Simulation summary

## Y3Mg3Ni2 [C2/m]
r²SCAN results
EFG tensor eigenvalue V$_{zz}$ for Ni: 3.08 ×10²¹ V/m²
(V$_{xx}$ − V$_{yy}$)/V$_{zz}$ at the Ni site: 0.11
magnitude of e²qQ/h at the Ni site: 12.0 MHz
Ni NQR frequency ν$_{NQR}$ (highest line): 6.04 MHz

## C$_{20}$H$_{17}$N$_{3}$O$_{3}$ [P1, triclinic]
r²SCAN with spin–orbit coupling results
r2SCAN E$_{g}$ w/ SOC: 3.16 eV

## Mg$_{14}$CrVO$_{16}$ [Pmmm, orthorhombic]
r²SCAN+U results
conduction-band effective mass along a: 1.5 m_e
effective mass of electrons along the crystallographic b axis: 14 m_e
electron mass parallel to the c-axis: 18 m_e

## LaPd$_{2}$SnBi [P4/nmm, tetragonal]
HSE results
computed band gap: 0.00 eV

## Zn2MnSiO4(OH)2 [P21/c]
r²SCAN+U results
m$_{h}$* along c: 5.2 m_e
m$_{h}$* (∥ b): 7.8 m_e

## TiGa$_{3}$ [Pm$\bar{3}$m, cubic]
r²SCAN results
Bader volume averaged over Ti sites: 11.2 Å^3
Bader volume averaged over Ga sites: 16.8 Å^3

## K$_{3}$Sm$_{2}$TbSe$_{6}$ [C2/m, monoclinic]
r²SCAN+rVV10 shifted to the HSE06 gap results
index of refraction at 589 nm for light polarized perpendicular to the ab-plane: 2.32
refractive index along the b axis at 589 nm: 2.50
n (E ∥ a, λ = 589 nm): 2.50

## LiMnInCl$_{4}$ [P2$_{1}$/m, monoclinic]
HSE results
computed band gap: 4.40 eV

## Ho$_{5}$Au$_{2}$Sb [I4/mcm, tetragonal]
r²SCAN results
ρλ product along the least favorable axis: 30.8 ×10⁻¹⁶ Ω m²

## Cu3InS4 [I-42m]
r²SCAN results
bare conduction-electron plasma energy E$_{p}$: 3.60 eV
minimum unscreened plasma energy over polarizations: 3.46 eV
ħω of the lowest plasmon: 1.90 eV
above-plasmon transparency window width: 0.50 eV
solar-weighted absorptance of an optically thick sample: 53 %
visible light transmittance of a 10 nm film: 91 %

## Cs2USBr5 [I4mm]
r²SCAN+U results
cesium 5p occupation number per atom: 6.0
Cs 5p-band center vs. VBM (occupied states): -7.01 eV
uranium 6d occupation number per atom: 2.6
uranium 5f occupation number per atom: 2.7
U 5f-band center vs. VBM (occupied states): -0.69 eV
sulfur 3p occupation number per atom: 4.4

## C$_{18}$H$_{12}$Lu$_{2}$O$_{14}$ [P$\bar{1}$, triclinic]
r²SCAN+rVV10 results
average net Bader charge per Lu atom: 2.32 e
average net Bader charge per H atom: 0.27 e
average net Bader charge per C atom: 0.56 e
average net Bader charge per O atom: -1.28 e